Compound	Space group	Method	Remark	Energy of mixing from BaSrAgSb and BaSrCuSb in the F-43m structure [meV/atom]
Ba$_2$Sr$_2$CuAgSb$_2$	No. 115	revPBE0	doubtful: it includes the strain energy of another functional's geometry	0.630